Computed values

CaMgSb (I4/mmm, tetragonal) by PET-OMat-S (machine-learned potential) → Hill shear modulus 28.59 GPa, Hill-averaged Young's modulus 69.90 GPa, elastic stiffness constant C11 77.47 GPa, elastic stiffness constant C12 35.59 GPa, elastic stiffness constant C13 16.06 GPa, elastic stiffness constant C33 87.97 GPa
MgO₄Ti₂ (Cmcm, orthorhombic) by DFT (LDA) (remark: doubtful: it includes the strain energy of another functional's geometry) → heat of formation -3.25 eV/atom
LiSnH (P21/m) by DFT-r2SCAN → calculated bandgap 0.00 eV
AlLiMgO₃ (Imm2, orthorhombic) by DFT (LDA) → volume 8.1 Å³/atom
Sn3Ge2C (I-4m2), +2% uniaxial strain along [001], other dimensions held by DFT-PBEsol (remark: without LO-TO splitting) → highest optical phonon frequency at Γ 434 cm^-1
CdPbSr₂Te₄ (P2/m, monoclinic) by DFT-r2SCAN → calculated bandgap 1.28 eV
Ag₈Ca₂HgZn (P-6m2, hexagonal) by PET-MAD-S 1.6 (machine-learned potential) → Hill shear modulus 25.72 GPa, Hill-averaged Young's modulus 68.29 GPa, elastic stiffness constant C11 96.81 GPa, elastic stiffness constant C12 45.22 GPa, elastic stiffness constant C13 48.84 GPa, elastic stiffness constant C33 117.6 GPa
Hf₂InS (R3m, rhombohedral) by DFT-PBEsol → elastic stiffness constant C13 108.4 GPa, elastic stiffness constant C33 176.7 GPa, elastic stiffness constant C44 84.19 GPa, Drude plasma energy ħω_p averaged over directions 3.816 eV, ħω_p,ab 4.363 eV, Drude plasma energy ħω_p along the c axis 2.369 eV
As₈Ga₅In₃ (R3m, rhombohedral), in the In₃Ga₅P₈ lattice by DFT-HSE06 → calculated bandgap 1.22 eV
LaFe2Al (R-3m) by PET-OMat-S (machine-learned potential) → Hill shear modulus 31.86 GPa, Hill-averaged Young's modulus 83.74 GPa, elastic stiffness constant C11 147.6 GPa, elastic stiffness constant C12 69.08 GPa, elastic stiffness constant C13 37.03 GPa, elastic stiffness constant C33 110.7 GPa
NbRhTa₂ (P4/mmm, tetragonal) by DFT-PBEsol → heat of formation -0.27 eV/atom
K₄SSe (R-3m, rhombohedral) by DFT-PBEsol (remark: doubtful) → hole conductivity effective mass (directional harmonic mean) 2.997 mₑ
MgPb₂S₄Sn (P2/m, monoclinic) by DFT-PBEsol → Hill shear modulus 31.83 GPa, Hill-averaged Young's modulus 81.71 GPa, highest zone-center phonon frequency of the computed cell 242.3 cm^-1, ν (Hill average) 0.284, isotropic aggregate V_P 4.140 km/s, speed of sound (shear waves, polycrystal) 2.275 km/s
TiMnTe4 (P-3m1), at 0.5 GPa by HISS → calculated bandgap 0.00 eV
CdKLiS₂ (P2/c, monoclinic) by MACE-MPA-0 (machine-learned potential) → heat of formation -0.94 eV/atom
rhombohedral tungsten disulfide, +3% equibiaxial strain in (0001) by HSE12s → calculated bandgap 0.84 eV [experiment: unstrained WS2 (3R, R3m): optical gap = 2.07 eV]